Calculated properties

Crystal & Case & Functional & WBI of the Si–O bond to the leaving group & Partial charge on the central Si from IAO population analysis [e] & Charge of the departing O atom in the intrinsic atomic orbital basis [e] \\
\hline
the fourth transition state in the aqueous cleavage of the Si-O bond of Si(OH)2F-OSiH3 (a cluster model of SiO2) by water & 6 further explicit waters, in pure water, associative path; at this point: Si-O breaks & ωB97M-V/SMD//B3LYP-D4 & 0.23 & 1.94 & -0.86 \\
third transition state in the aqueous cleavage of the Si-O bond of Si-OH at a corner of the cage Si4O6, whose other corners bear H (a cluster model of SiO2) by water & 3 further explicit waters, in pure water, associative path; at this point: H transfer & ωB97M-V/SMD//B3LYP-D4 & 0.51 & 1.86 & -0.79 \\